{"compound": "La₂Fe₃", "space_group": "P3̄m1", "system": "(101̄0) slab, film thickness 10.5 Å", "method": "MS-PBEl", "average DOS within approximately ±0.2 eV of the Fermi level [states/eV per atom]": 0.788, "spin polarisation near the Fermi level [%]": 19.30, "highest spin moment of any atom [μB]": 2.103}
{"compound": "SrNiCu₂Ga₄", "space_group": "R3̄m", "system": "(101̄0) slab, film thickness 5.9 Å", "method": "AM05", "workfunction [eV]": 3.69}
{"compound": "Sr₃Ca₃As₄P₂", "space_group": "P6̄2m", "system": "Si_P defect, 1 of 6 replaced", "method": "r2SCAN", "remark": "doubtful", "net μ_spin per cell [μB]": 0.500, "highest spin moment of any atom [μB]": 0.100}
{"compound": "MgPd₆Ga₈", "system": "(10-11) film, about 12 Å thick, orientation given in the ordered crystal's axes, with tin in place of the outermost gallium", "method": "mBEEF", "workfunction [eV]": 4.66}